Simulation summary

* La8AuZn2 in C2/m, (100) surface, 9.0 Å film: PET-OMAD-S (machine-learned potential) surface energy 0.76 J/m²
* tetragonal Sc2Ti2CBi2 in I4/mmm, #139: PET-MAD-S 1.6 (machine-learned potential) energy of formation -0.76 eV per atom